An O atom (bonded to 1 In and 2 Ga at 1.79 to 2.23 Å) in InGaZnO4 quenched into the amorphous state at 3 K ps⁻¹ (no defects, quench #5) was studied in LAK on r2SCAN geometries (remark: such values missed their lab check; a learned potential made the glass), where its NQCC C_Q for ¹⁷O equals 5.10 MHz.